transition-state theory on r²SCAN+rVV10 (no better than guessing on published processes) predicts that the initial uptake of HfCl4 after the inhibitor butyl(dimethylamino)dimethylsilane (100 Pa; a layer with a one-molecule gap in each cell wherever it stays) on bare copper(111) versus amorphous SiO₂, OH coverage 4.1 nm⁻² (under 10 Pa of precursor) (remark: this method missed its lab check on sticking probabilities; first steps on ideal surfaces, not a film's selectivity; one patch of a glass that a learned potential made; the slab has a lower form; this approach missed its lab check on selectivity; uptake on Cu(111) is rough; uptake on SiO2 may be too high) has a base-10 logarithm of the uptake rate on Cu(111) relative to SiO₂ at 150 °C of 0.5.